Computed values

Task: estimate the r²SCAN result for ScCu4Au (F-43m).
Answer: crystallographic density D_x 10.00 g/cc, energy above the convex hull of competing phases -26 meV atom⁻¹, energy of cohesion 4.16 eV per atom and N(E_F) 0.54 per eV per atom

Q: What does r²SCAN give for ZrTi2N3 (Immm)?
A: The formation energy from the elements is -1.9 eV per atom.

Q: What does r²SCAN give for the (10-12) surface plane of Mo3N2 (P6_3/mmc)?
A: The surface energy per unit area is 2.9 J/m^2.

Task: estimate the DD-RSH-CAM with spin-orbit coupling result for HgZn6O7 (R3).
Answer: theoretical smallest vertical gap relative to the band gap E_g, both from DD-RSH-CAM 0.00 eV

Q: What does r2SCAN+U give for AuGe7V16O48 (P1)?
A: The formation energy from the elements is -2.2 eV per atom.

Task: estimate the r2SCAN+rVV10 result for the (001) surface plane of YAgTe2 (P-42_1m).
Answer: surface energy per unit area 0.5 J/m^2

Q: What does PBEsol give for the (210) surface plane of Ti13Rh4Pt15N6 (Pm-3m)?
A: The surface energy per unit area is 2.5 J/m^2.

Q: What does r²SCAN give for Zr24O7N20 (P-31m)?
A: The compression modulus is 143 GPa.

Q: What does r²SCAN give for the (100) surface plane of delta-UO3 (alternative slab cut) (remark: may be polar)?
A: The surface energy per unit area is 1.8 J/m^2.

Q: What does r2SCAN+rVV10 give for Ta2BS2 (R-3m)?
A: The compression modulus is 75 GPa.

Q: What does G0W0 with spin-orbit coupling give for Na2Ca2SiTe (R-3m)?
A: The theoretical band gap E_g is 1.7 eV.

Task: estimate the r²SCAN result for La2O3 (C2/m).
Answer: formation energy from the elements -3.6 eV per atom
Measurements on La2O3 (P-3m1) find a formation enthalpy of -430.5 kcal/mol (298 K).

Q: What does r²SCAN give for TlRh2O4 (Fd-3m)?
A: The formation energy from the elements is -0.9 eV per atom.

Q: What does r²SCAN give for Ca2Pd3Ag14 (R-3m)?
A: The crystallographic density D_x is 8.78 g/cc, the energy above the convex hull of competing phases is 33 meV atom⁻¹, the energy of cohesion is 3.14 eV per atom and the N(E_F) is 0.29 per eV per atom.

Task: estimate the r²SCAN result for CuSc16Ti14N28 (P2/m).
Answer: formation energy from the elements -2.0 eV per atom

Q: What does r²SCAN give for Hf6N (Pmma)?
A: The formation energy from the elements is -0.6 eV per atom.

Task: estimate the r²SCAN result for barite-type PbSO4.
Answer: net spin moment 0.0 Bohr magnetons per atom

Q: What does r2SCAN+rVV10 give for TlNbO3 (P4mm)?
A: The net spin moment is 0.0 Bohr magnetons per atom.

Task: estimate the r²SCAN result for Ag2MgHfO4 (P2/m).
Answer: compression modulus 127 GPa

Q: What does r2SCAN+rVV10 give for LiGaAl2As2Se2 (P-4m2)?
A: The theoretical band gap E_g is 2.0 eV.

Q: What does r²SCAN give for the (11-1) surface plane of TlDy15O23(O2) (P1)?
A: The surface energy per unit area is 1.0 J/m^2.

Task: estimate the r2SCAN+rVV10 result for Lu4Pd3 (I4/mmm).
Answer: crystallographic density D_x 11.41 g/cc, energy above the convex hull of competing phases 37 meV atom⁻¹, energy of cohesion 5.31 eV per atom and N(E_F) 0.67 per eV per atom

Task: estimate the r²SCAN result for HfZr3Pd2 (Fd-3m).
Answer: net spin moment 0.0 Bohr magnetons per atom

Q: What does r²SCAN give for half-Heusler TiNiSn (F-43m)?
A: The formation energy from the elements is -0.6 eV per atom.

Task: estimate the r²SCAN result for Ta2NbB6 (P6/mmm).
Answer: compression modulus 310 GPa

Q: What does r²SCAN give for the (130) surface plane of CeZnZr3N6 (Cmc2_1)?
A: The E_vac − E_VBM is 4.2 eV.

Task: estimate the r²SCAN result for TiIr4Ga3 (Im-3m).
Answer: crystallographic density D_x 15.12 g/cc, energy above the convex hull of competing phases 80 meV atom⁻¹, energy of cohesion 5.80 eV per atom and N(E_F) 0.62 per eV per atom

Q: What does r²SCAN give for W5TcAs12 (P-1)?
A: The volume per atom is 17 A^3/atom.

Q: What does HSE06 without dispersion (on r2SCAN+U+rVV10's structures) give for Ni(OH)2 (P-3m1) (scheme: MBD-FI, parts: layers)?
A: The exfoliation energy E_exf at the HSE06 level with no vdW term is 9.1 meV/Å².

Q: What does r2SCAN+rVV10 give for Ag2MgSn2Cl8 (C2)?
A: The rigidity modulus is 10 GPa and the modulus of elasticity in tension is 27 GPa.

Q: What does r²SCAN give for Mg3In2Si3O12 (Pnma)?
A: The compression modulus is 116 GPa.

Task: estimate the PBEsol result for La4Cu2Te3 (C2/m).
Answer: formation energy from the elements -1.1 eV per atom